Simulation summary

crystal; method; remark; result
Rh(100) on top of LaRhO3(100); r²SCAN+rVV10 with HSE06 band edges; this method failed a lab check: a barrier's change between two metals on one substrate; "electron barrier 0.71 eV; hole barrier 1.43 eV"
YGe(010) on top of Te2O5(001); r²SCAN+rVV10; this method failed a lab check: work of separation; work of separation 2.61 J/m²
junction between Mg0.125Cd0.1875Zn0.6875O and ZnO, pseudomorphic on ZnO(0001); HSE06+SOC; -; "electron barrier from the first layer into the second 0.278 eV; computed first layer's gap 2.260 eV; computed second layer's gap 2.472 eV"
TlBiTe2(10-14) on top of SnO2(100); r²SCAN+rVV10; -; "work of separation 0.78 J/m²; shortest distance across 2.29 Å; interface dipole -1.76 eV"
rhombohedral Al2O3(0001) on top of Rh(111); r²SCAN+rVV10; this method missed its lab check; electronic permittivity of the film along the normal 3.09
CuBr(110) on top of AlInAs2(100) [zincblende (110)]; r²SCAN+rVV10; -; "work of separation 0.95 J/m²; shortest distance across 2.30 Å; interface dipole -0.29 eV"
Rh(001) on top of Ca-terminated orthorhombic perovskite-type CaSnO3(010); r²SCAN+rVV10; -; spacing 2.23 Å
Zn(0001) on top of ScPtSb(110); r²SCAN+rVV10; this method failed a lab check: work of separation; work of separation 1.43 J/m²